Simulation summary

1. Σ5 (310)[001] symmetric tilt GB in CsCl-type NiAl with Ta on Al sites, boundary loaded with 1.29 solute atoms per nm²: r²SCAN nearest-neighbor Ta-Ni distance (shortest) 2.46 angstrom, nearest-neighbor Ta-Al distance (shortest) 2.87 angstrom, additional expansion perpendicular to the boundary plane vs. the clean boundary 0.01 angstrom
2. monoclinic ZrO$_{2}$ (#14), H$_{i}$, total magnetic moment 1 μB for q = 0 and 0 μB for q = -1, metastable configuration at q = 0: HISS + one-dimensional multiphonon theory with HSE06 coupling (remark: one charge is never the lowest (negative U); one vibration describes it poorly; such values missed their lab check badly, and real capture can be far faster) direct multiphonon electron capture cross-section at 300 K, charge state 0 7.6e-17 cm²
3. reaction of [SnF$_{5}$(OH)]²⁻ with HF in water to give [SnF$_{6}$]²⁻ and H$_{2}$O: ωB97M-V/C-PCM//B3LYP-D4 with no outer waters (remark: not checked against measurements, and ωB97M-V/SMD's mean absolute error on binding constants is 8.1 log units) log K value for the reaction at 25 °C 8.2
4. conversion of Al(N(CH$_{3}$)$_{2}$)F(ad) to AlF(ad) + N(CH$_{3}$)$_{2}$(ad) on the mixed Al/Ir termination of IrAl(110): harmonic transition-state theory on rev-vdW-DF2 (remark: this method missed its lab check on barriers) log10(k$_{f}$/s⁻¹) at 200 °C 4.5, log10(k$_{f}$/s⁻¹) at 300 °C 5.9, log10(k$_{f}$/s⁻¹) at 400 °C 6.9, common logarithm of the rate constant of the back reaction in s⁻¹ per site, at 300 °C and unit coverages 9.9
5. AlN(10-10), with one F on each top Al and one H on each top N: HSE06//r2SCAN+rVV10 (remark: a thin slab's edges, which may be those of its other face) valence band edge position vs. vacuum -9.17 eV, absolute CBM position (vacuum level at 0) -3.13 eV
6. bare Pt(111), one impact of a neutral 6.8 eV Xe atom, incident at 45° from the normal, on a line that passes 0.92 Å from Pt at the top and 1.05 Å from Pt at the top, slab at 0 K, depths below the host's highest atom, negative above it: r2SCAN molecular dynamics (remark: one trajectory, not a mean) substrate kinetic energy E$_{k}$ at 1.3 fs 0.00 eV, substrate kinetic energy E$_{k}$ at 24 fs 0.00 eV, substrate kinetic energy E$_{k}$ at 44.4 fs 0.00 eV, substrate kinetic energy E$_{k}$ at 64.9 fs 0.00 eV, substrate kinetic energy E$_{k}$ at 85.6 fs 0.01 eV, substrate kinetic energy E$_{k}$ at 107.4 fs 0.11 eV
7. crystalline InGaZnO$_{4}$ (R3m) at a substitutional Nb doping level of 1.4×10²¹/cm³ (In-site fraction 11.1%), non-SOC calculation, crystal with distinct Ga and Zn layers, ordered array of charge-neutral dopants, local symmetry C$_{s}$, undoped lattice constants from r2SCAN: TASK on r2SCAN geometries (remark: not checked against measurements; another form is close in energy, and other methods may prefer it; dopant states pin the Fermi level, so the carrier count is an estimate) VBM energy of the doped crystal relative to the pristine VBM, after alignment at the host cores 0.018 eV, VBM spectral weight 99 %, niobium character of the valence band edge 0.0 %, minority-minus-majority spin splitting of the valence band maximum (VBM) 0.001 eV, shift of the conduction band minimum on doping, referenced to the host atomic cores 0.003 eV, retained spectral weight at the conduction band minimum (CBM) 74 %
8. amorphous Si$_{3}$N$_{4}$ film surface with NH$_{2}$ and NH site densities of 4.3 and 4.3 nm⁻², respectively, reaction [C6H4N3]* + Ru(tmm)(CO)3 → [C6H4N3]Ru(tmm)(CO)2* + CO (Ru(tmm)(CO)3 = tricarbonyl(trimethylenemethane)ruthenium) at a full inhibitor layer of benzotriazole (bound by benzotriazole + NH2* → C6H4N3* + NH3; 3.4 per nm²), less one molecule per cell,, simulation cell cross-section 1.16 nm²: rev-vdW-DF2//r2SCAN+rVV10 (remark: not checked against measurements; from a constrained structure, not a true saddle; its edge-sharing tetrahedra may be unusually reactive; one patch of a glass that a learned potential made; the slab has a lower form) ΔE‡ relative to the separated reactants 1.37 eV, activation barrier relative to the adsorbed state 1.98 eV